Calculated properties

Q: What does HSE06 on r²SCAN geometries give for a Zn atom (bonded to 4 O; 3.19 Å from the defect) at interstitial H (charge -1; as H on metal; nearest metals Zn at 1.7 Å, Zn at 1.7 Å, Zn at 1.9 Å, Zn at 3.1 Å and Zn at 3.2 Å) in a-In-Zn-O (cation ratio In:Zn = 1:5) (remark: such values missed their lab check; a learned potential made the glass; usually not the lowest form at this charge)?
A: The zinc-67 quadrupolar coupling C_Q is 9.0 MHz.

Task: estimate the LAK on r²SCAN geometries result for a Zn atom (bonded to 4 O at 1.90 to 2.11 Å) in a-Ga-Zn-O (cation ratio Ga:Zn = 1:1) (defect-free, quenched sample 6) (remark: such values missed their lab check; a learned potential made the glass).
Answer: zinc-67 quadrupolar coupling C_Q -26.7 MHz

Task: estimate the LAK on r²SCAN geometries result for a Zn atom (bonded to 4 O; 2.37 Å from the defect) at an O vacancy holding two H (charge +2; as one H on metal and a hydroxyl; the missing O was bonded to 2 Ga and 1 Zn; nearest metals Ga at 1.9 Å, Ga at 1.9 Å, Ga at 2.9 Å, Zn at 3.0 Å and Zn at 3.3 Å) in a-Ga-Zn-O (cation ratio Ga:Zn = 1:2) (remark: such values missed their lab check; a learned potential made the glass).
Answer: zinc-67 quadrupolar coupling C_Q -16.1 MHz

Task: estimate the r²SCAN with semicore states result for a Zn atom (bonded to 4 O at 1.92 to 2.10 Å) in amorphous In-Ga-Zn oxide (In:Ga:Zn = 2:1:3) (defect-free, quenched sample 3) (remark: such values missed their lab check; a learned potential made the glass).
Answer: zinc-67 quadrupolar coupling C_Q -26.6 MHz

Q: What does LAK on r²SCAN geometries give for a Zn atom (bonded to 4 O at 1.96 to 1.99 Å) in a-In-Zn-O (cation ratio In:Zn = 1:2) (defect-free, quenched sample 4) (remark: such values missed their lab check; a learned potential made the glass)?
A: The zinc-67 quadrupolar coupling C_Q is -10.4 MHz.

Task: estimate the DFT (r2SCAN) result for a Zn atom (bonded to 4 O; 3.99 Å from the defect) at an O vacancy (charge 0; the missing O was bonded to 2 In and 1 Zn; nearest metals In at 2.0 Å, In at 2.1 Å, Zn at 2.6 Å, Zn at 2.8 Å and Zn at 3.4 Å) in amorphous In-Zn oxide (In:Zn = 1:3) (remark: such values missed their lab check; a learned potential made the glass; it may ionize in a larger cell).
Answer: zinc-67 quadrupolar coupling C_Q 20.0 MHz and EFG asymmetry parameter η 0.22

Q: What does HSE06 on r²SCAN geometries give for a Zn atom (bonded to 4 O; 2.40 Å from the defect) at interstitial H (charge -1; as a hydroxyl; nearest metals Zn at 2.3 Å, Zn at 2.3 Å, Ga at 2.4 Å, Zn at 2.4 Å and Zn at 2.6 Å) in a-Ga-Zn-O (cation ratio Ga:Zn = 1:5) (remark: such values missed their lab check; a learned potential made the glass; it may ionize in a larger cell; metals trap two of the electrons, and in HSE06 such forms are almost never as stable as charge +1)?
A: The zinc-67 quadrupolar coupling C_Q is 15.6 MHz.

Q: What does LAK on r²SCAN geometries give for a Zn atom (neighbours O at 1.83, 1.88 and 1.89 Å; nearest metal Zn at 2.99 Å; 2.62 Å from the defect) at an O vacancy (charge +2; the missing O was bonded to 4 Zn; nearest metals Zn at 2.1 Å, Zn at 2.6 Å, Zn at 2.8 Å, Zn at 2.9 Å and Ga at 3.5 Å) in amorphous oxide with a metal composition of In:Ga:Zn = 1:3:6 (remark: such values missed their lab check; a learned potential made the glass)?
A: The zinc-67 quadrupolar coupling C_Q is 59.2 MHz and the EFG asymmetry parameter η is 0.15.